BaCaMo2O8 (I-4)
functional: LDA
remark: doubtful
electron band mass: 2.16 mₑ

La2AlLuO6 (Pm), uniaxial [001] strain of +2%, laterally clamped
functional: PBEsol
electron band mass: 0.52 mₑ